At the DFT-PBE level, an aluminum-for-lead substitution (Al_Pb) (next to 3 S, 1 Se and 2 Te) in monoclinic Pb4S2SeTe (P2/m) (1 out of 16) shows a lattice parameter a of 7.580 angstrom, a unit-cell edge length b of 4.389 angstrom, a c-axis lattice parameter of 7.638 angstrom, a ⟨d⟩ from the doped site to its 6 NNs of 2.842 angstrom and a relative change in volume per atom of -0.091 %.